Simulation summary

Task: estimate the HSE06 result for Ga3Al5N8 (space group P3m1).
Answer: calculated lowest direct band-gap energy E_dir 4.365 eV

Q: What does LDA give for zinc-blende aluminum arsenide (space group No. 216) (+3% uniaxial strain along [110])?
A: The calculated lowest direct band-gap energy E_dir is 1.547 eV.
When unstrained AlAs (zincblende, F-43m) is measured, the smallest direct gap is 3.03 eV (300 K, excitonic gap, high impurity content, photoluminescence).

Task: estimate the vdW-DF result for Rb₂PoI₆ (space group No. 87).
Answer: calculated lowest direct band-gap energy E_dir 1.663 eV

Task: estimate the HSE06+D3 result for HRhS₂ (space group No. 31) (-1% biaxial strain in the (010) plane).
Answer: calculated lowest direct band-gap energy E_dir 1.795 eV, E(ε) − E(0) 1.628 meV/atom and mean in-plane normal stress in the tension-positive convention -2.050 GPa

Q: What does DD-RSH-CAM+SOC give for CdZn₃Mg₂Se₄Te₂ (space group No. 1)?
A: The calculated lowest direct band-gap energy E_dir is 2.499 eV.

Q: What does HSE06 give for AlGa₂P₂Sb (space group No. 156) (at 6 GPa)?
A: The calculated lowest direct band-gap energy E_dir is 0.755 eV.

Task: estimate the LDA result for Mo₂WSe₂Te₄ (space group No. 187) (-3% biaxial strain in the (0001) plane).
Answer: calculated lowest direct band-gap energy E_dir 0.929 eV

Q: What does HSE06 give for Al₄InSb₅ (space group No. 119) (-0.8% biaxial strain in the (001) plane)?
A: The calculated lowest direct band-gap energy E_dir is 1.717 eV.

Q: What does PBEsol give for ScSH (space group No. 187)?
A: The calculated lowest direct band-gap energy E_dir is 0.759 eV.

Task: estimate the HSE06 result for ZrSiO4 (space group I41/amd) (-1% biaxial strain in the (110) plane).
Answer: calculated lowest direct band-gap energy E_dir 6.769 eV

Task: estimate the MN15 result for Hg₃BeMg₂Te₆ (space group No. 156).
Answer: calculated lowest direct band-gap energy E_dir 1.715 eV

Q: What does SCAN+rVV10 give for ZrSr₆O₈ (space group No. 225) (at 8 GPa)?
A: The calculated lowest direct band-gap energy E_dir is 4.343 eV.